Computed values

C7H3NO4Pb [#14] | r²SCAN+rVV10 | mean Bader basin volume V_Bader of Pb 21.9 Å3 | mean Bader basin volume V_Bader of C 8.7 Å3 | mean Bader basin volume V_Bader of O 15.9 Å3 | mean Bader basin volume V_Bader of N 14.8 Å3 | mean Bader basin volume V_Bader of H 6.3 Å3
AlAg3Y4 [#25] | r2SCAN | mean Bader basin volume V_Bader of Y 18.3 Å3 | mean Bader basin volume V_Bader of Ag 31.4 Å3 | mean Bader basin volume V_Bader of Al 30.3 Å3
Hg3Po2Br2 [#199] | r²SCAN+rVV10 | mean Bader basin volume V_Bader of Hg 26.8 Å3 | mean Bader basin volume V_Bader of Po 38.0 Å3 | mean Bader basin volume V_Bader of Br 34.7 Å3
HfRhCa2O6 [#14] | r2SCAN | mean Bader basin volume V_Bader of Ca 11.5 Å3 | mean Bader basin volume V_Bader of Rh 10.7 Å3 | mean Bader basin volume V_Bader of Hf 9.7 Å3 | mean Bader basin volume V_Bader of O 12.7 Å3
C17H19ClO [P-1] | r²SCAN+rVV10 | mean Bader basin volume V_Bader of C 10.0 Å3 | mean Bader basin volume V_Bader of H 6.3 Å3 | mean Bader basin volume V_Bader of O 15.5 Å3 | mean Bader basin volume V_Bader of Cl 32.2 Å3
AgMoHf [#129] | r2SCAN | mean Bader basin volume V_Bader of Hf 14.8 Å3 | mean Bader basin volume V_Bader of Mo 19.3 Å3 | mean Bader basin volume V_Bader of Ag 19.4 Å3
CuTi4N2 [#63] | r2SCAN | mean Bader basin volume V_Bader of Ti 10.2 Å3 | mean Bader basin volume V_Bader of Cu 19.9 Å3 | mean Bader basin volume V_Bader of N 11.8 Å3
UTlK2Br6 [#12] | r²SCAN+U | mean Bader basin volume V_Bader of K 24.0 Å3 | mean Bader basin volume V_Bader of Tl 33.3 Å3 | mean Bader basin volume V_Bader of U 22.9 Å3 | mean Bader basin volume V_Bader of Br 45.3 Å3
K2Na2P2S6 [C2/m] | r²SCAN+rVV10 | mean Bader basin volume V_Bader of K 21.6 Å3 | mean Bader basin volume V_Bader of Na 9.4 Å3 | mean Bader basin volume V_Bader of P 11.2 Å3 | mean Bader basin volume V_Bader of S 34.9 Å3
TiIr4Zn2Ga [P4/mmm] | r2SCAN | mean Bader basin volume V_Bader of Ti 8.3 Å3 | mean Bader basin volume V_Bader of Ir 18.3 Å3 | mean Bader basin volume V_Bader of Zn 9.6 Å3 | mean Bader basin volume V_Bader of Ga 9.8 Å3
Al2Ta3TiC2 [#156] | r2SCAN | mean Bader basin volume V_Bader of Ti 10.0 Å3 | mean Bader basin volume V_Bader of Ta 15.0 Å3 | mean Bader basin volume V_Bader of Al 17.8 Å3 | mean Bader basin volume V_Bader of C 11.3 Å3
Zr2PtP [P21/m] | r2SCAN | mean Bader basin volume V_Bader of Zr 14.0 Å3 | mean Bader basin volume V_Bader of Pt 24.9 Å3 | mean Bader basin volume V_Bader of P 20.4 Å3
AgRu2Zr3 [#123] | r2SCAN | mean Bader basin volume V_Bader of Zr 14.1 Å3 | mean Bader basin volume V_Bader of Ru 22.2 Å3 | mean Bader basin volume V_Bader of Ag 23.1 Å3
GaZnNi2 [#225] | r2SCAN | mean Bader basin volume V_Bader of Ni 12.0 Å3 | mean Bader basin volume V_Bader of Zn 10.9 Å3 | mean Bader basin volume V_Bader of Ga 12.0 Å3
Cu4Zr3Hf [#8] | r2SCAN | mean Bader basin volume V_Bader of Hf 16.5 Å3 | mean Bader basin volume V_Bader of Zr 16.1 Å3 | mean Bader basin volume V_Bader of Cu 18.2 Å3
Al7Ni5La [#44] | r2SCAN | mean Bader basin volume V_Bader of La 19.8 Å3 | mean Bader basin volume V_Bader of Ni 18.2 Å3 | mean Bader basin volume V_Bader of Al 10.7 Å3
Y3FrF10 [#225] | r2SCAN | mean Bader basin volume V_Bader of Fr 30.9 Å3 | mean Bader basin volume V_Bader of Y 11.9 Å3 | mean Bader basin volume V_Bader of F 13.4 Å3
Ga7CuCa2 [#99] | r2SCAN | mean Bader basin volume V_Bader of Ca 14.3 Å3 | mean Bader basin volume V_Bader of Cu 18.0 Å3 | mean Bader basin volume V_Bader of Ga 20.3 Å3
In2Na2As3 [#12] | r²SCAN+rVV10 | mean Bader basin volume V_Bader of Na 9.8 Å3 | mean Bader basin volume V_Bader of In 23.2 Å3 | mean Bader basin volume V_Bader of As 35.3 Å3
AlCuV2 [#139] | r2SCAN | mean Bader basin volume V_Bader of V 12.2 Å3 | mean Bader basin volume V_Bader of Cu 17.5 Å3 | mean Bader basin volume V_Bader of Al 11.8 Å3
CaRhGa4 [Cmcm] | r2SCAN | mean Bader basin volume V_Bader of Ca 13.4 Å3 | mean Bader basin volume V_Bader of Rh 20.7 Å3 | mean Bader basin volume V_Bader of Ga 18.6 Å3
Ca2Ge(PO4)2·2H2O [#2] | r2SCAN | mean Bader basin volume V_Bader of Ca 11.9 Å3 | mean Bader basin volume V_Bader of Ge 14.5 Å3 | mean Bader basin volume V_Bader of H 1.5 Å3 | mean Bader basin volume V_Bader of P 2.8 Å3 | mean Bader basin volume V_Bader of O 15.1 Å3
Mg2RaSb2 [#164] | r²SCAN+rVV10 | mean Bader basin volume V_Bader of Ra 33.9 Å3 | mean Bader basin volume V_Bader of Mg 8.1 Å3 | mean Bader basin volume V_Bader of Sb 58.5 Å3
CoNi14Pd [Amm2] | r2SCAN | mean Bader basin volume V_Bader of Co 10.3 Å3 | mean Bader basin volume V_Bader of Ni 10.7 Å3 | mean Bader basin volume V_Bader of Pd 14.1 Å3
Pb2SCl2 [P-3m1] | r²SCAN+rVV10 | mean Bader basin volume V_Bader of Pb 24.4 Å3 | mean Bader basin volume V_Bader of S 29.3 Å3 | mean Bader basin volume V_Bader of Cl 31.8 Å3
Au15Ag2Ba2 [#166] | r2SCAN | mean Bader basin volume V_Bader of Ba 24.4 Å3 | mean Bader basin volume V_Bader of Ag 17.8 Å3 | mean Bader basin volume V_Bader of Au 20.3 Å3
Zn2Y3 [#127] | r2SCAN | mean Bader basin volume V_Bader of Y 20.8 Å3 | mean Bader basin volume V_Bader of Zn 32.1 Å3
ZnAu3Ag [#2] | r2SCAN | mean Bader basin volume V_Bader of Ag 15.9 Å3 | mean Bader basin volume V_Bader of Au 18.9 Å3 | mean Bader basin volume V_Bader of Zn 11.0 Å3
ZnMg4Ca2 [#166] | r2SCAN | mean Bader basin volume V_Bader of Ca 16.5 Å3 | mean Bader basin volume V_Bader of Mg 26.3 Å3 | mean Bader basin volume V_Bader of Zn 39.2 Å3
ZnRuLa2 [#38] | r2SCAN | mean Bader basin volume V_Bader of La 25.9 Å3 | mean Bader basin volume V_Bader of Ru 28.8 Å3 | mean Bader basin volume V_Bader of Zn 22.8 Å3
In3Y2Ge3 [#47] | r2SCAN | mean Bader basin volume V_Bader of Y 16.1 Å3 | mean Bader basin volume V_Bader of In 24.1 Å3 | mean Bader basin volume V_Bader of Ge 24.5 Å3
ZnPtLa2 [#38] | r2SCAN | mean Bader basin volume V_Bader of La 25.0 Å3 | mean Bader basin volume V_Bader of Pt 31.6 Å3 | mean Bader basin volume V_Bader of Zn 23.8 Å3